Computed values

formula; symmetry; functional; net magnetization [μB/atom]
Cs₂PtS₂; Immm; r²SCAN; 0.00
ScAlCO; R-3m; r²SCAN+rVV10; 0.00
Cs₂AgCl; P4/mmm; r²SCAN; 0.00
BaCu₂Ge₂O₇; Pnma; r²SCAN; 0.00